NbMoHfTiO8 in P2
functional: r2SCAN meta-GGA
magnetic moment: 0.25 μB per atom

Co3NiCu3 intermetallic in R3m, (11-20) slab, 3.7 Å film
functional: r2SCAN meta-GGA
magnetic moment: 0.94 μB per atom

copper ruthenium bromide (Cu2RuBr6) in R-3
functional: DFT-LDA
magnetic moment: 0.06 μB per atom

WRh2Cu, (100) film, about 8 Å thick ({110} on the underlying tetragonal axes), with Co for the outermost Cu
functional: BEEF-vdW
magnetic moment: 0.17 μB per atom